DFT results

cubic CaNaP (space group F-43m)
functional: LDA
bulk elastic modulus: 43 GPa

cubic SnGaPt6 (space group Fm-3m), P = 12 GPa
functional: HSE06
computed band gap: 0.0 eV